First-principles data

According to Stillinger-Weber (force field), ZnHg<sub>2</sub>CdTeS<sub>3</sub> (Cm) has a Hill-averaged shear modulus G<sub>H</sub> of 26.67 GPa, a Hill-averaged Young's modulus of 70.58 GPa, a frequency of the highest optical mode at Γ in the computed cell of 404.9 1/cm, an enthalpy of mixing ΔH<sub>mix</sub> from the Cm end members CdHg<sub>2</sub>ZnTe<sub>4</sub> and CdHg<sub>2</sub>ZnS<sub>4</sub> of 46.54 meV per atom, an isotropic Poisson ratio (VRH) of 0.323 and a polycrystalline longitudinal elastic wave velocity v<sub>l</sub> of 3.964 km s⁻¹. According to MACE-MPA-0 (machine-learned potential), CuPt<sub>2</sub>Hf (P4/mmm) has a Hill-averaged shear modulus G<sub>H</sub> of 79.95 GPa, a Hill-averaged Young's modulus of 212.6 GPa, an elastic tensor component C<sub>11</sub> of 289.5 GPa, an elastic tensor component C<sub>12</sub> of 160.2 GPa, an elastic tensor component C<sub>13</sub> of 166.3 GPa and an elastic tensor component C<sub>33</sub> of 309.7 GPa. At the PET-OMAD-S (machine-learned potential) level, InLuSe<sub>2</sub> (Cm) shows a Hill-averaged shear modulus G<sub>H</sub> of 20.62 GPa, a Hill-averaged Young's modulus of 52.79 GPa, an isotropic Poisson ratio (VRH) of 0.280, a polycrystalline longitudinal elastic wave velocity v<sub>l</sub> of 3.080 km s⁻¹, a polycrystalline shear wave velocity of 1.703 km s⁻¹ and an elastic-constant Debye temperature T<sub>D</sub> of 190.3 K. According to MACE-MPA-0 (machine-learned potential), K2HOCl (P21/m) has a Hill-averaged shear modulus G<sub>H</sub> of 8.85 GPa, a Hill-averaged Young's modulus of 22.94 GPa, an isotropic Poisson ratio (VRH) of 0.296, a polycrystalline longitudinal elastic wave velocity v<sub>l</sub> of 3.934 km s⁻¹, a polycrystalline shear wave velocity of 2.118 km s⁻¹ and an elastic-constant Debye temperature T<sub>D</sub> of 251.3 K. According to PET-MAD-S 1.6 (machine-learned potential), Ga<sub>2</sub>Pt<sub>3</sub>Sr (P6/mmm) has a Hill-averaged shear modulus G<sub>H</sub> of 69.02 GPa, a Hill-averaged Young's modulus of 175.8 GPa, an elastic tensor component C<sub>11</sub> of 213.7 GPa, an elastic tensor component C<sub>12</sub> of 74.06 GPa, an elastic tensor component C<sub>13</sub> of 82.22 GPa and an elastic tensor component C<sub>33</sub> of 268.1 GPa. At the DFT-PBEsol level, Pb<sub>2</sub>AgLiCl<sub>6</sub> (R3) shows a Hill-averaged shear modulus G<sub>H</sub> of 6.21 GPa, a Hill-averaged Young's modulus of 17.26 GPa, an elastic tensor component C<sub>11</sub> of 38.65 GPa, an elastic tensor component C<sub>12</sub> of 28.03 GPa and an elastic tensor component C<sub>13</sub> of 20.79 GPa. At the DFT-PBEsol level, Bi<sub>2</sub>BeK<sub>4</sub> (R-3m) shows a Hill-averaged shear modulus G<sub>H</sub> of 4.79 GPa, a Hill-averaged Young's modulus of 12.78 GPa, an elastic tensor component C<sub>11</sub> of 22.77 GPa, an elastic tensor component C<sub>12</sub> of 8.16 GPa, an elastic tensor component C<sub>13</sub> of 5.31 GPa and an elastic tensor component C<sub>33</sub> of 33.77 GPa. At the PET-OMat-S (machine-learned potential) level, Zn<sub>5</sub>S<sub>4</sub>Se (Imm2) shows a Hill-averaged shear modulus G<sub>H</sub> of 32.80 GPa, a Hill-averaged Young's modulus of 84.51 GPa, an isotropic Poisson ratio (VRH) of 0.288, a polycrystalline longitudinal elastic wave velocity v<sub>l</sub> of 5.090 km s⁻¹, a polycrystalline shear wave velocity of 2.777 km s⁻¹ and an elastic-constant Debye temperature T<sub>D</sub> of 335.0 K. According to PET-OMat-S (machine-learned potential), RuYSi (P4/nmm) has a Hill-averaged shear modulus G<sub>H</sub> of 53.93 GPa, a Hill-averaged Young's modulus of 136.7 GPa, an elastic tensor component C<sub>11</sub> of 202.2 GPa, an elastic tensor component C<sub>12</sub> of 71.81 GPa, an elastic tensor component C<sub>13</sub> of 59.29 GPa and an elastic tensor component C<sub>33</sub> of 125.0 GPa. According to DFT-PBEsol, FeSr<sub>2</sub>H<sub>6</sub> (Fm-3m) has a Hill-averaged shear modulus G<sub>H</sub> of 35.16 GPa, a Hill-averaged Young's modulus of 86.82 GPa, an elastic tensor component C<sub>11</sub> of 113.8 GPa, an elastic tensor component C<sub>12</sub> of 24.94 GPa and an elastic tensor component C<sub>44</sub> of 30.04 GPa. At the PET-OMat-S (machine-learned potential) level, Sr2CuIn3 (Cm) shows a Hill-averaged shear modulus G<sub>H</sub> of 18.25 GPa, a Hill-averaged Young's modulus of 47.12 GPa, an isotropic Poisson ratio (VRH) of 0.291, a polycrystalline longitudinal elastic wave velocity v<sub>l</sub> of 3.280 km s⁻¹, a polycrystalline shear wave velocity of 1.781 km s⁻¹ and an elastic-constant Debye temperature T<sub>D</sub> of 194.7 K. According to DFT-PBEsol, Cs2Ac2SeS3 (Pm) has a Hill-averaged shear modulus G<sub>H</sub> of 18.99 GPa, a Hill-averaged Young's modulus of 48.36 GPa, a frequency of the highest optical mode at Γ in the computed cell of 227.4 1/cm, an enthalpy of mixing ΔH<sub>mix</sub> from the R-3m end members CsAcS<sub>2</sub> and CsAcSe<sub>2</sub> of 3.061 meV per atom, an isotropic Poisson ratio (VRH) of 0.274 and a polycrystalline longitudinal elastic wave velocity v<sub>l</sub> of 3.372 km s⁻¹. According to GFN1-xTB (tight binding), Sn<sub>2</sub>GeSi (P-4m2) has a Hill-averaged shear modulus G<sub>H</sub> of 15.83 GPa, a Hill-averaged Young's modulus of 43.96 GPa, an elastic tensor component C<sub>11</sub> of 82.78 GPa, an elastic tensor component C<sub>12</sub> of 60.32 GPa, an elastic tensor component C<sub>13</sub> of 55.31 GPa and an elastic tensor component C<sub>33</sub> of 84.05 GPa. At the DFT-PBEsol level, Li<sub>3</sub>AsSe<sub>4</sub> (P-43m) shows a Hill-averaged shear modulus G<sub>H</sub> of 9.10 GPa, a Hill-averaged Young's modulus of 24.52 GPa, an elastic tensor component C<sub>11</sub> of 35.74 GPa, an elastic tensor component C<sub>12</sub> of 22.15 GPa, an elastic tensor component C<sub>44</sub> of 11.08 GPa and an isotropic Poisson ratio (VRH) of 0.347. According to MACE-MPA-0 (machine-learned potential), Zn<sub>3</sub>HgS<sub>2</sub>Te<sub>2</sub> (P3m1) has a Hill-averaged shear modulus G<sub>H</sub> of 10.87 GPa, a Hill-averaged Young's modulus of 29.96 GPa, an elastic tensor component C<sub>11</sub> of 53.84 GPa, an elastic tensor component C<sub>12</sub> of 33.53 GPa, an elastic tensor component C<sub>13</sub> of 27.71 GPa and an elastic tensor component C<sub>33</sub> of 87.62 GPa. According to MACE-MPA-0 (machine-learned potential), GaInBaTe<sub>4</sub> (P-42m) has a Hill-averaged shear modulus G<sub>H</sub> of 11.93 GPa, a Hill-averaged Young's modulus of 29.15 GPa, an elastic tensor component C<sub>11</sub> of 27.08 GPa, an elastic tensor component C<sub>12</sub> of 10.59 GPa, an elastic tensor component C<sub>13</sub> of 8.62 GPa and an elastic tensor component C<sub>33</sub> of 52.29 GPa. At the SevenNet-l3i5 (machine-learned potential) level, BiGa<sub>2</sub>Cs<sub>2</sub>AsO (Cm) shows a Hill-averaged shear modulus G<sub>H</sub> of 5.22 GPa, a Hill-averaged Young's modulus of 13.50 GPa, a frequency of the highest optical mode at Γ in the computed cell of 492.9 1/cm, an enthalpy of mixing ΔH<sub>mix</sub> from the C2/m end members Cs<sub>2</sub>Ga<sub>2</sub>As<sub>2</sub>O and Cs<sub>2</sub>Ga<sub>2</sub>Bi<sub>2</sub>O of 45.24 meV per atom, an isotropic Poisson ratio (VRH) of 0.294 and a polycrystalline longitudinal elastic wave velocity v<sub>l</sub> of 1.837 km s⁻¹. According to DFT-PBEsol, YSc5Al4 (P4/mmm) has a Hill-averaged shear modulus G<sub>H</sub> of 38.42 GPa, a Hill-averaged Young's modulus of 97.42 GPa, an elastic tensor component C<sub>11</sub> of 89.93 GPa, an elastic tensor component C<sub>12</sub> of 58.72 GPa, an elastic tensor component C<sub>13</sub> of 61.59 GPa and an elastic tensor component C<sub>33</sub> of 85.81 GPa. According to DFT-PBEsol, Al<sub>2</sub>Sc<sub>2</sub>InN<sub>5</sub> (Imm2) has a Hill-averaged shear modulus G<sub>H</sub> of 63.08 GPa, a Hill-averaged Young's modulus of 167.6 GPa, a frequency of the highest optical mode at Γ in the computed cell of 706.1 1/cm, an isotropic Poisson ratio (VRH) of 0.329, a polycrystalline longitudinal elastic wave velocity v<sub>l</sub> of 7.621 km s⁻¹ and a polycrystalline shear wave velocity of 3.849 km s⁻¹. At the PET-OMAD-S (machine-learned potential) level, PbCaS<sub>2</sub> (C2/m) shows a Hill-averaged shear modulus G<sub>H</sub> of 31.93 GPa, a Hill-averaged Young's modulus of 80.47 GPa, an isotropic Poisson ratio (VRH) of 0.260, a polycrystalline longitudinal elastic wave velocity v<sub>l</sub> of 4.294 km s⁻¹, a polycrystalline shear wave velocity of 2.446 km s⁻¹ and an elastic-constant Debye temperature T<sub>D</sub> of 279.8 K. At the SevenNet-l3i5 (machine-learned potential) level, AlMo<sub>3</sub> (Cmcm) shows a Hill-averaged shear modulus G<sub>H</sub> of 53.39 GPa, a Hill-averaged Young's modulus of 148.3 GPa, an isotropic Poisson ratio (VRH) of 0.389, a polycrystalline longitudinal elastic wave velocity v<sub>l</sub> of 5.928 km s⁻¹, a polycrystalline shear wave velocity of 2.528 km s⁻¹ and an elastic-constant Debye temperature T<sub>D</sub> of 340.1 K. At the PET-OMAD-S (machine-learned potential) level, In<sub>4</sub>Al<sub>2</sub>PBi<sub>5</sub> (P3m1) shows a Hill-averaged shear modulus G<sub>H</sub> of 14.53 GPa, a Hill-averaged Young's modulus of 38.78 GPa, an elastic tensor component C<sub>11</sub> of 54.95 GPa, an elastic tensor component C<sub>12</sub> of 31.74 GPa, an elastic tensor component C<sub>13</sub> of 26.06 GPa and an elastic tensor component C<sub>33</sub> of 76.13 GPa. According to DFT-PBEsol, Al<sub>2</sub>InP<sub>3</sub> (I-4m2) has a Hill-averaged shear modulus G<sub>H</sub> of 40.43 GPa, a Hill-averaged Young's modulus of 103.8 GPa, an elastic tensor component C<sub>11</sub> of 143.2 GPa, an elastic tensor component C<sub>12</sub> of 36.29 GPa and an elastic tensor component C<sub>13</sub> of 61.93 GPa. At the PET-OMat-S (machine-learned potential) level, NaAsSe<sub>3</sub> (C2/m) (remark: doubtful: it relaxed to a cell whose proportions differ from the given one's by over 8%) shows a Hill-averaged shear modulus G<sub>H</sub> of 4.96 GPa, a Hill-averaged Young's modulus of 13.22 GPa, an isotropic Poisson ratio (VRH) of 0.334, a polycrystalline longitudinal elastic wave velocity v<sub>l</sub> of 2.285 km s⁻¹, a polycrystalline shear wave velocity of 1.142 km s⁻¹ and an elastic-constant Debye temperature T<sub>D</sub> of 123.8 K.